Simulation summary

1. Ba2N8Si5 [#31], conduction-band electrons: HSE06+SOC thermoelectric power (TEP) at room temperature with doping of 1e+18 per cubic centimetre -587 uV/K, thermoelectric power (TEP) at room temperature with doping of 1e+19 per cubic centimetre -389 uV/K, thermoelectric power (TEP) at room temperature with doping of 1e+20 per cubic centimetre -194 uV/K, thermoelectric power (TEP) at room temperature with doping of 1e+21 per cubic centimetre -47 uV/K
2. GaSe2 [#2], holes: r2SCAN+SOC (remark: The undoped crystal's own electrons and holes change the coefficient by 10 μV/K or more up to 10¹⁸ per cm³ at 600 K and up to 10¹⁹ at 900 K, and the second set's often at heavier doping and lower temperature too. Those values, of which some even have their sign reversed, hang on the gap, and on giving electrons and holes the same relaxation time. r2SCAN usually makes a gap too narrow. HSE06 gives these bands a gap of 1.34 eV) thermoelectric power (TEP) at 900 K with doping of 1e+18 per cubic centimetre -293 uV/K, thermoelectric power (TEP) at 900 K with doping of 1e+19 per cubic centimetre 351 uV/K, thermoelectric power (TEP) at 900 K with doping of 1e+20 per cubic centimetre 371 uV/K, thermoelectric power (TEP) at 900 K with doping of 1e+21 per cubic centimetre 175 uV/K
3. Ag2MgSiSe3S [Cm]: r²SCAN (remark: without LO-TO splitting) highest phonon wavenumber at q = 0 (without LO–TO splitting) 469 cm-1
4. LiSrTa2O6(OH) [Ama2]: r²SCAN powder SHG coefficient 3.61 pm/V, d_max for E(2ω) ∥ E(ω) 4.50 pm/V, Miller's ratio 0.128 pm/V
5. Sb3ZnZr5 [#193]: r²SCAN maximum phonon energy 32 meV
6. In2Se4Yb [#66], conduction-band electrons: HSE06+SOC thermoelectric power (TEP) at 900 K with doping of 1e+18 per cubic centimetre -490 uV/K, thermoelectric power (TEP) at 900 K with doping of 1e+19 per cubic centimetre -442 uV/K, thermoelectric power (TEP) at 900 K with doping of 1e+20 per cubic centimetre -273 uV/K, thermoelectric power (TEP) at 900 K with doping of 1e+21 per cubic centimetre -92 uV/K
7. SSe [#1]: r2SCAN+rVV10 (remark: without LO-TO splitting) highest phonon wavenumber at q = 0 (without LO–TO splitting) 436 cm-1
8. ordered Hf0.75Zr0.25S2 [#166]: r2SCAN+rVV10 per-axis rms displacement of Hf atoms from equilibrium at 0 K 0.035 Å, per-axis rms displacement of Zr atoms from equilibrium at 0 K 0.042 Å, per-axis rms displacement of S atoms from equilibrium at 0 K 0.049 Å
9. RuB [P-6m2]: r²SCAN thermal pressure coefficient along the a axis at room temperature 4.8 MPa/K, temperature derivative of thermal pressure in the b direction at room temperature 4.8 MPa/K, temperature derivative of thermal pressure in the c direction at room temperature 5.5 MPa/K
10. C2InKO6 [#148]: r²SCAN mean K on-site force constant 47 N/m, mean In on-site force constant 270 N/m, mean C on-site force constant 886 N/m, mean O on-site force constant 397 N/m
11. AgCaS3Sc [#11]: r²SCAN rms displacement of Sc along the a axis at 298 K 0.096 Å, u_rms(Sc) along b at 298 K 0.090 Å, u_rms,∥c(Sc, 298 K) 0.119 Å, rms displacement of S along the a axis at 298 K 0.133 Å, u_rms(S) along b at 298 K 0.098 Å, u_rms,∥c(S, 298 K) 0.128 Å
12. Rb2KHoF6 [P21/c]: r²SCAN per-axis rms displacement of Rb atoms from equilibrium at 298 K 0.167 Å, per-axis rms displacement of K atoms from equilibrium at 298 K 0.132 Å, per-axis rms displacement of Ho atoms from equilibrium at 298 K 0.111 Å, per-axis rms displacement of F atoms from equilibrium at 298 K 0.187 Å
13. KAgF4 [I4/mcm], holes: r2SCAN+SOC (remark: The holes are so heavy that they may hop rather than move in bands, which the calculation assumes) maximum S²σ/τ at room temperature 15 ×10¹⁰ W/(m K² s), maximum S²σ/τ at 600 K 19 ×10¹⁰ W/(m K² s), maximum S²σ/τ at 900 K 17 ×10¹⁰ W/(m K² s)
14. Ag4Te4Ti [#121]: HSE ion-clamped dielectric constant 8.48, index of refraction 2.91, birefringence δ 0.012, sub-bandgap reflectance 0.239, optical polarizability 44.1 Å³ per formula unit
15. F4OW [#79]: r2SCAN+rVV10 calculated nonpolar reference bandgap 3.83 eV
16. cupromolybdite (Cu3Mo2O9): r2SCAN and HSE06 wavenumber of the most intense infrared band 693 cm-1, absolute infrared intensity of the most intense band 1740 km/mol, ΣI_IR 9639 km/mol, highest longitudinal-optic (LO) polar mode frequency 1013 cm-1
17. Zn3GeTe2F6 [C2]: r²SCAN stiffness matrix element C44 30.5 GPa, stiffness matrix element C55 20.7 GPa, stiffness matrix element C66 21.3 GPa, stiffness matrix element C15 17.3 GPa, stiffness matrix element C25 3.0 GPa, stiffness matrix element C35 5.0 GPa
18. As4CdSi2Zn [#82], conduction-band electrons: HSE06+SOC peak relaxation-time-normalized power factor at room temperature with S at least 100 μV K⁻¹ in absolute value 7.5 ×10¹⁰ W/(m K² s), peak relaxation-time-normalized power factor at 600 K with S at least 100 μV K⁻¹ in absolute value 52 ×10¹⁰ W/(m K² s)
19. CaRh6As4 [P-6m2]: r²SCAN maximum phonon wavenumber 269 cm-1, phonon band centre 168 cm-1, Debye temperature from the mean lattice vibrational frequency 321 K, width of the largest phonon bandgap 0 cm-1, vibrational energy at 0 K 31.2 meV/atom, specific heat cv at 298 K 0.270 J g⁻¹ K⁻¹
20. B2Ba4N4O [#64]: r²SCAN per-axis rms displacement of Ba atoms from equilibrium at 0 K 0.040 Å, per-axis rms displacement of B atoms from equilibrium at 0 K 0.061 Å, per-axis rms displacement of O atoms from equilibrium at 0 K 0.066 Å, per-axis rms displacement of N atoms from equilibrium at 0 K 0.074 Å
21. GeIn2Se4 [#12], holes: r2SCAN+SOC (remark: The undoped crystal's own electrons and holes change the coefficient by 10 μV/K or more up to 10¹⁹ per cm³ at 600 K and up to 10²⁰ at 900 K, and the second set's often at heavier doping and lower temperature too. Those values, of which some even have their sign reversed, hang on the gap, and on giving electrons and holes the same relaxation time. r2SCAN usually makes a gap too narrow. HSE06 gives these bands a gap of 0.56 eV) thermoelectric power (TEP) at 600 K with doping of 1e+18 per cubic centimetre 5 uV/K, thermoelectric power (TEP) at 600 K with doping of 1e+19 per cubic centimetre 280 uV/K, thermoelectric power (TEP) at 600 K with doping of 1e+20 per cubic centimetre 214 uV/K, thermoelectric power (TEP) at 600 K with doping of 1e+21 per cubic centimetre 80 uV/K
22. Ta2Co2GaSb [I-42d], at 600 K: r²SCAN lattice thermal conductivity κL 7.7 W/(m K), isotopically pure lattice thermal conductivity 7.7 W/(m K), lattice thermal conductivity κL for 100 nm grains 5.1 W/(m K), thermal diffusivity of the lattice 3.1 mm²/s, isochoric heat capacity per unit volume 2.49 MJ/(m³ K), heat-capacity-weighted anharmonic linewidth (% of frequency) 1.0
23. Ag2AlScTe4 [#82]: r2SCAN and r2SCAN+rVV10 (remark: signs depend on the cell's orientation) optical-phonon contribution to the Pockels tensor element r41 -1.52 pm/V, optical-phonon contribution to the Pockels tensor element r63 -1.45 pm/V, optical-phonon contribution to the Pockels tensor element r13 0.47 pm/V, optical-phonon contribution to the Pockels tensor element r51 0.39 pm/V
24. LaP5 [#11]: r²SCAN mean La on-site force constant 112 N/m, mean P on-site force constant 185 N/m
25. rock-salt ScAs [Fm-3m]: HSE06+SOC ni at room temperature 5.2e+20 cm⁻³, ni at 600 K 5.4e+20 cm⁻³, ni at 900 K 5.6e+20 cm⁻³
26. BBaNaO3 [#12], 300 K: r²SCAN frequency at 50% cumulative lattice thermal conductivity for 100 nm grains 64 cm-1, frequency at 90% cumulative lattice thermal conductivity for 100 nm grains 241 cm-1
27. Ag2BaGeS2Se2 [#5]: r2SCAN+rVV10 and r2SCAN (remark: signs depend on the cell's orientation) e34 component of the piezoelectric stress tensor 0.01 C m⁻², e36 component of the piezoelectric stress tensor 0.16 C m⁻²
28. In2Te2S [Imm2]: r2SCAN+rVV10 and r2SCAN longitudinal e_max 0.39 C m⁻², largest longitudinal piezoelectric charge coefficient 11.3 pC/N, largest shear piezoelectric modulus d 25.5 pC/N, unsigned hydrostatic piezo coefficient dh 4.4 pC/N, maximum longitudinal g coefficient 116 mV m/N, (k_t²)_max 2.7 %
29. F2Se3SnSr2 [#62]: r²SCAN (remark: without LO-TO splitting) highest phonon wavenumber at q = 0 (without LO–TO splitting) 341 cm-1
30. Cr4Se8Sr [#166], 600 K: r2SCAN+rVV10 ω at 50% κph accumulation 40 cm-1, ω at 90% κph accumulation 90 cm-1
31. AsFRa [#63]: r2SCAN+rVV10 average volume per atom 25 Å³ per atom
32. Ba2Te3 [P-1]: r2SCAN+rVV10 specific heat cv at 298 K 0.187 J g⁻¹ K⁻¹